Simulation summary

r2SCAN+rVV10 predicts that the reaction Ga(C2H5)3(g) + NH2* → NH(Ga(C2H5)2)* + C2H6(g) (exchange with a surface group; the two bonds swap partners) at a surface In atom on otherwise clean InN(10-10) (a neighbouring N bears H, 1.61 nm² cell) (remark: not checked against measurements; a higher saddle may lie on the way; other bonds change too; the surface rearranged as it relaxed) has a transition-state energy relative to an intermediate of 2.73 eV, a transition state energy with respect to the isolated reactants of -0.06 eV, a reverse activation energy from an intermediate of 1.80 eV and an E$_{a}$,overall incl. desorption (largest energy increase from any state to a later one) of 2.80 eV.
DFT (PBEsol) gives the band of the bend of OH bonded to Si (the 2nd highest in wavenumber of 3 such; 2 modes per cell) at the reacting site before the step O-H* + O-MoOCl3* → (O)2MoOCl2* + HCl (earlier: MoOCl4 binds at O-H and loses Cl as HCl) on amorphous SiO$_{2}$ slab bearing 4.1 OH per square nanometer of surface (1.5 nm² cell) (remark: not checked against measurements; one small patch, and a learned potential made the glass) an I$_{IR}$ per cell (E ⊥ surface) of 12 km/mol.
LAK on r2SCAN geometries predicts that a Ga atom (bonded to 4 O; 2.71 Å from the defect) at an O vacancy holding one H (charge +1; as H on metal; the missing O was bonded to 2 Ga and 1 Zn; nearest metals Ga at 1.8 Å, Zn at 2.1 Å, Ga at 2.7 Å, Ga at 3.6 Å and Ga at 3.6 Å) in amorphous Ga-Zn mixed oxide with a molar Ga-to-Zn ratio of 2:1 (remark: such values missed their lab check; a learned potential made the glass) has a ⁷¹Ga quadrupole coupling constant (C_Q) of -13.3 MHz.
r2SCAN+rVV10//rev-vdW-DF2 predicts that the elementary step *NH → *H + *N on Ir(100) (remark: not checked against measurements) has a ΔE of reaction with adsorbates at infinite separation of 0.26 eV.
LAK on r2SCAN geometries gives an O atom (bonded to 2 Ga and 1 Zn; 3.68 Å from the defect) at interstitial H (charge +1; as a hydroxyl; nearest metals Ga at 2.5 Å, Ga at 2.5 Å, Zn at 2.9 Å, In at 3.0 Å and In at 4.0 Å) in amorphous mixed oxide of indium, gallium and zinc in the atomic proportions 1:2:1 (remark: such values missed their lab check; a learned potential made the glass; includes a lasting rearrangement of the glass) a C_Q(¹⁷O) of 4.66 MHz.
hybrid DFT (HSE06) predicts that silver replacing aluminum in luzonite-type Ga$_{0.75}$Al$_{0.25}$As (an ordered alloy) (remark: unreliable, as a larger cell changes the relaxation energy greatly) has a Franck–Condon relaxation energy on electron trapping by the -1 charge state of 0.16 eV and an average phonon energy for electron capture in charge state -1 of 20 meV.
r2SCAN+rVV10 gives the reaction Si-O + HCl → Si-Cl + H-O of one molecule with one Si-O bond in amorphous Si4O5N2 (at one 1.62 Å bond picked as typical, with the attacked Si bonded to 3 O and 1 N, and the leaving O to 2 Si at an angle of 124° to the bond, at the transition state) (remark: a learned potential made the glass; the attacked bond doesn't fully break) a net Bader charge of the silicon atom under attack of 3.18 e, a Bader charge of the leaving oxygen of -1.54 e, a Bader effective charge of the Cl atom originating from the molecule of -0.76 e and a partial charge (Bader) on the transferred H of 0.69 e.
PBE0-D3(BJ)/SMD//B3LYP-D4 gives In-P bond breaking by OH⁻(aq) in InP modeled as an In(OH)$_{2}$(H$_{2}$O)-PH$_{2}$ cluster (1 further explicit water, etchant at 1 mol/L, hydrolysis) (remark: this method missed its lab check; the metal has fewer neighbors than in many solids, so may react far more easily than its film; the metal may hold too few waters; with so few waters the barrier may be far off; ωB97M-V's barriers on metals are below measured ones) an activation free energy at 25 °C (largest rise from the reactants or any earlier minimum) of 113.0 kJ/mol and a log10 of the per-bond transition state theory rate in s⁻¹ at 25 °C in 1 M etchant of -7.0.
TASK predicts that In_As near the HfO$_{2}$/In-terminated InAs(001) interface (8.2 Å into the InAs from interface 1, the upper cation-terminated (001) face of InAs against HfO2, at a site bonded to 4 In) (remark: one site in one model; includes a wider rearrangement of the stack; not converged with the cell's size; its depth differs with its charge; the same calculation in HSE06 missed its lab check) has a Hubbard U of the defect level, U_eff, with q = +3 as the middle charge state of -0.30 eV.
rev-vdW-DF2 predicts that the bond-breaking step HCHO* → HCO* + H* on oxygen-precovered molybdenum (110), 10.7 O nm⁻² (1.12 nm² cell) (remark: this method missed its lab check on clean surfaces' barriers; the layer has a lower arrangement that the search missed; any barrier to entering the layer is left out) has an apparent activation barrier, referenced to the gas-phase reactant of -1.17 eV.
DD-r2SCAN gives Sb on Zr's site in monoclinic ZrO2 in P21/c (net spin 1 μB at charge 0 and 0 μB at charge -1) (remark: one charge is never the lowest (negative U)) a mass-weighted lattice relaxation ΔQ between the 0 and -1 charge states of 2.39 amu^½ Å and a maximum atomic displacement between charge states 0 and -1 of 0.20 Å.
DFT (r2SCAN) gives a Zn atom (bonded to 4 O; 3.27 Å from the defect) at an O vacancy (charge 0; the missing O was bonded to 1 In, 1 Ga and 1 Zn; nearest metals Ga at 1.7 Å, Zn at 1.7 Å, In at 2.2 Å, In at 3.0 Å and Zn at 3.3 Å) in amorphous mixed oxide of indium, gallium and zinc in the atomic proportions 2:1:3 (remark: such values missed their lab check; a learned potential made the glass) a C_Q(⁶⁷Zn) of 22.7 MHz and an asymmetry parameter of the nuclear quadrupole interaction of 0.78.